DFT results

Crystal; System; Functional; Remark; Ge 3d5/2 binding energy (referenced to the vacuum level of the adsorbate-free surface, calibrated to one measured line) [eV]; EB(Ge 3d5/2) − EB(substrate Ge 3d5/2) [eV]
H-terminated Ge(100)-(2×1) (one H per dimer atom); "surface Ge atom (bonded to H and 2 Ge, and to F of the adsorbate; level with the adsorbate-free surface's top heavy atom; one of 2 alike) beside reacted ClF3 (split into ClF (on H) and 2 × F (on Ge)), coverage 0.78 per nm²"; PBEsol ΔSCF on r²SCAN+rVV10 geometries; "a 3p hole stands in for the 3d one; other products may be lower"; 34.64; 0.93